Computed values

tetragonal Cd₂OS (I4̄2d)
functional: r2SCAN's bands fitted to HSE06's (with spin-orbit coupling)
HSE06 band gap of the underlying bands, including spin–orbit coupling: 1.33 eV

ZnBeGe2N4 (Pc), temperature: 900, bands: hse06, carriers: electrons, doping: 19
functional: r2SCAN's bands fitted to HSE06's (with spin-orbit coupling)
HSE06 band gap of the underlying bands, including spin–orbit coupling: 3.99 eV

orthorhombic CdBe₂Se₃ (Cmc2₁), temperature: 900, bands: hse06, carriers: electrons, doping: 19
functional: r2SCAN's bands fitted to HSE06's (with spin-orbit coupling)
HSE06 band gap of the underlying bands, including spin–orbit coupling: 3.29 eV

orthorhombic Zn₃TeS₂ (Fdd2)
functional: r2SCAN's bands fitted to HSE06's (with spin-orbit coupling)
HSE06 band gap of the underlying bands, including spin–orbit coupling: 2.50 eV

BaCuScS3 (Cmcm)
functional: r2SCAN's bands fitted to HSE06's (with spin-orbit coupling)
HSE06 band gap of the underlying bands, including spin–orbit coupling: 1.76 eV

thortveitite-type In2Ge2O7 (C2/m)
functional: r2SCAN's bands fitted to HSE06's (with spin-orbit coupling)
HSE06 band gap of the underlying bands, including spin–orbit coupling: 3.89 eV

Ag2BeSiTe4 (I-42m)
functional: r2SCAN's bands fitted to HSE06's (with spin-orbit coupling)
HSE06 band gap of the underlying bands, including spin–orbit coupling: 0.63 eV

rhombohedral SrGa₂N₂ (R3̄m)
functional: r2SCAN's bands fitted to HSE06's (with spin-orbit coupling)
HSE06 band gap of the underlying bands, including spin–orbit coupling: 1.76 eV

rhombohedral Mg₄ZnSe₅ (R3m)
functional: r2SCAN's bands fitted to HSE06's (with spin-orbit coupling)
HSE06 band gap of the underlying bands, including spin–orbit coupling: 2.89 eV

BaSnS2 (P21/c)
functional: r2SCAN's bands fitted to HSE06's (with spin-orbit coupling)
HSE06 band gap of the underlying bands, including spin–orbit coupling: 2.36 eV

monoclinic Sb₂AsS₂ (C2/m)
functional: r2SCAN's bands fitted to HSE06's (with spin-orbit coupling)
HSE06 band gap of the underlying bands, including spin–orbit coupling: 0.59 eV

Mg2SeS (R-3m), temperature: 600, bands: hse06, carriers: electrons, doping: 19
functional: r2SCAN's bands fitted to HSE06's (with spin-orbit coupling)
HSE06 band gap of the underlying bands, including spin–orbit coupling: 2.77 eV